## Mg$_4$NiO$_5$ [R$\bar{3}$m], temperature: 300
Boltzmann equation in r²SCAN+U results
average frequency-normalised phonon broadening at room temperature from r2SCAN+U Boltzmann transport calculations: 1.07 %
relative contribution of phonon coherences to the lattice thermal conductivity at room temperature (BTE, r2SCAN+U): 7.36 %

## delafossite AgScO2 [R-3m], wavelength: 193
HSE06 with independent particles results
linear absorption coefficient at a wavelength of 193 nm from HSE06 hybrid-functional bands: 59.75 per μm
HSE06 high-frequency dielectric constant in the independent-particle approximation: 4.54
HSE06 Abbe number: 18.6